First-principles data

When Os on Zn's site in wurtzite ZnO (P63mc) (charge +3, spin 1/2, about Cs symmetry, nucleus: O with 1 Os at 1.79 Å and 2 Zn at 2.16 Å, 1.79 Å from the atom with the most spin) is calculated with PBEsol on HSE06 geometries, the isotropic ¹⁷O hyperfine coupling a is -5.05 MHz, the axial ¹⁷O hyperfine coupling b (A∥ = a + 2b) is -23.1 MHz, the quadrupole coupling eQVzz/h of ¹⁷O is 3.89 MHz and the net spin on the atom (in its Voronoi cell) is 0.144 electrons. When the nitrogen–nitrogen complex (N(O)–N(O)) in theta-aluminium oxide (C2/m) (charge -1, spin 1/2, on the O site with 3 Al at a mean 1.79 Å and the O site with 3 Al at a mean 1.79 Å, about C2h symmetry, nucleus: O with 4 Al at 1.80 to 2.05 Å, 2.79 Å from the atom with the most spin, mean of 4 alike) is calculated with DD-PBE0 on HSE06 geometries (remark: this charge is never the stable one), the isotropic ¹⁷O hyperfine coupling a is 4.45 MHz, the axial ¹⁷O hyperfine coupling b (A∥ = a + 2b) is -0.15 MHz, the quadrupole coupling eQVzz/h of ¹⁷O is 1.19 MHz and the net spin on the atom (in its Voronoi cell) is -0.003 electrons. We ran DD-PBE0 on HSE06 geometries on the tantalum–hydrogen complex (Ta(Hf)–H(i)) in monoclinic hafnium dioxide (charge -1, spin 1/2, about C1 symmetry, nucleus: O with 2 Hf at 2.02 to 2.12 Å and 1 Ta at 2.07 Å, 2.07 Å from the atom with the most spin) and found that its isotropic ¹⁷O hyperfine coupling a is 4.87 MHz, its axial ¹⁷O hyperfine coupling b (A∥ = a + 2b) is -3.23 MHz, its quadrupole coupling eQVzz/h of ¹⁷O is -1.31 MHz and its net spin on the atom (in its Voronoi cell) is 0.041 electrons. We ran PBEsol on HSE06 geometries on a technetium atom occupying a silicon lattice site in quartz (silicon(IV) oxide) (P3_221) (charge +1, spin 1, about C2 symmetry, nucleus: O with 1 Si at 1.67 Å and 1 Tc at 1.80 Å, 1.8 Å from the atom with the most spin, mean of 2 alike) and found that its isotropic ¹⁷O hyperfine coupling a is -4.21 MHz, its axial ¹⁷O hyperfine coupling b (A∥ = a + 2b) is 6.98 MHz, its quadrupole coupling eQVzz/h of ¹⁷O is -4.97 MHz and its net spin on the atom (in its Voronoi cell) is 0.170 electrons. When the fluorine–nitrogen complex (F(O)–N(O)) in rutile germanium oxide (P4_2/mnm) (charge +1, spin 1/2, about C2v symmetry, nucleus: O with 3 Ge at 1.81 to 1.91 Å, 2.94 Å from the atom with the most spin, mean of 2 alike) is calculated with HSE06 hybrid DFT, the isotropic ¹⁷O hyperfine coupling a is 1.62 MHz, the axial ¹⁷O hyperfine coupling b (A∥ = a + 2b) is -0.18 MHz, the quadrupole coupling eQVzz/h of ¹⁷O is 7.75 MHz, the field-gradient asymmetry η is 0.09, the net spin on the atom (in its Voronoi cell) is -0.003 electrons and the net p spin on the atom (in its PAW sphere) is -0.002 electrons. When Hf on Y's site next to interstitial H in cubic Y2O3 (Ia-3) (charge +1, spin 1/2, on the Y site with 6 O at a mean 2.28 Å, about C1 symmetry, nucleus: O with 4 Y at 2.26 to 2.33 Å and 1 H at 2.42 Å, 2.42 Å from the atom with the most spin) is calculated with DD-PBE0 on HSE06 geometries (remark: this charge is never the stable one), the isotropic ¹⁷O hyperfine coupling a is -21.1 MHz, the axial ¹⁷O hyperfine coupling b (A∥ = a + 2b) is -13.7 MHz, the quadrupole coupling eQVzz/h of ¹⁷O is -1.26 MHz and the net spin on the atom (in its Voronoi cell) is 0.079 electrons. When a technetium atom occupying a zirconium lattice site in monoclinic zirconium oxide (charge -3, spin 1, about C1 symmetry, nucleus: O with 3 Zr at 2.06 to 2.16 Å, 2.96 Å from the atom with the most spin) is calculated with PBEsol on HSE06 geometries (remark: this charge is never the stable one; the ground state is unsure), the isotropic ¹⁷O hyperfine coupling a is -13.1 MHz, the axial ¹⁷O hyperfine coupling b (A∥ = a + 2b) is -2.26 MHz, the quadrupole coupling eQVzz/h of ¹⁷O is -0.60 MHz and the net spin on the atom (in its Voronoi cell) is 0.043 electrons. We ran DD-PBE0 on HSE06 geometries on a titanium atom occupying a magnesium lattice site in periclase (magnesium monoxide) (charge +1, spin 1/2, about D4h symmetry, nucleus: O with 1 Ti at 2.01 Å and 5 Mg at 2.14 to 2.21 Å, 2.01 Å from the atom with the most spin, mean of 2 alike) and found that its isotropic ¹⁷O hyperfine coupling a is 2.47 MHz, its axial ¹⁷O hyperfine coupling b (A∥ = a + 2b) is -0.36 MHz, its quadrupole coupling eQVzz/h of ¹⁷O is -0.18 MHz and its net spin on the atom (in its Voronoi cell) is -0.006 electrons. When the aluminum–fluorine complex (Al(Si)–F(O)) in zircon-type hafnium(IV) silicate (charge +1, spin 1/2, about C1 symmetry, nucleus: O with 1 Si at 1.63 Å and 2 Hf at 2.13 to 2.27 Å, 2.77 Å from the atom with the most spin) is calculated with DD-PBE0 on HSE06 geometries, the isotropic ¹⁷O hyperfine coupling a is -3.83 MHz, the axial ¹⁷O hyperfine coupling b (A∥ = a + 2b) is -4.37 MHz, the quadrupole coupling eQVzz/h of ¹⁷O is -2.62 MHz and the net spin on the atom (in its Voronoi cell) is 0.022 electrons. We ran DD-PBE0 on HSE06 geometries on a manganese atom occupying a titanium lattice site in anatase titanium(IV) oxide (I4_1/amd) (charge +1, spin 2, about Cs symmetry, nucleus: O with 1 Mn at 1.88 Å and 2 Ti at 1.95 Å, 1.88 Å from the atom with the most spin) (remark: a lower, rearranged state exists; a state with opposed spins is lower; the ground state is unsure) and found that its isotropic ¹⁷O hyperfine coupling a is -0.04 MHz, its axial ¹⁷O hyperfine coupling b (A∥ = a + 2b) is 2.39 MHz, its quadrupole coupling eQVzz/h of ¹⁷O is 3.02 MHz and its net spin on the atom (in its Voronoi cell) is 0.013 electrons. We ran r²SCAN on HSE06 geometries on Ga on Hf's site next to N on O's site in HfZrO4 (Pc) (polar orthorhombic phase, Hf and Zr in alternate (001) planes, charge +1, spin 1/2, on the O site with 2 Hf and 1 Zr at a mean 2.11 Å, about C1 symmetry, nucleus: O with 1 N at 1.38 Å, 1 Hf at 2.14 Å and 1 Zr at 2.31 Å, 1.38 Å from the atom with the most spin) (remark: in a test radical the isotropic part was over 25% off the all-electron value) and found that its isotropic ¹⁷O hyperfine coupling a is -21.0 MHz and its axial ¹⁷O hyperfine coupling b (A∥ = a + 2b) is -22.2 MHz. We ran DD-PBE0 on HSE06 geometries on the lithium–vacancy complex (Li(Ga)–V(O)) in β-gallia (C2/m) (charge -1, spin 1/2, on the O site with 3 Ga at a mean 1.91 Å and the Ga site with 6 O at a mean 2.00 Å, about C1 symmetry, nucleus: O with 3 Ga at 1.85 to 1.94 Å, 1.85 Å from the atom with the most spin) (remark: this charge is never the stable one) and found that its isotropic ¹⁷O hyperfine coupling a is -46.2 MHz, its axial ¹⁷O hyperfine coupling b (A∥ = a + 2b) is -10.1 MHz, its quadrupole coupling eQVzz/h of ¹⁷O is 6.80 MHz and its net spin on the atom (in its Voronoi cell) is 0.059 electrons. We ran HSE06 hybrid DFT on N on O's site next to Y on La's site in hexagonal La2O3 (P-3m1) (charge 0, spin 1/2, on the O site with 6 La at a mean 2.73 Å, about Cs symmetry, nucleus: O with 4 La at 2.37 to 2.45 Å, 3.16 Å from the atom with the most spin) and found that its isotropic ¹⁷O hyperfine coupling a is -1.33 MHz, its axial ¹⁷O hyperfine coupling b (A∥ = a + 2b) is -1.60 MHz, its quadrupole coupling eQVzz/h of ¹⁷O is -0.53 MHz, its field-gradient asymmetry η is 0.42, its net spin on the atom (in its Voronoi cell) is 0.010 electrons and its net p spin on the atom (in its PAW sphere) is 0.006 electrons.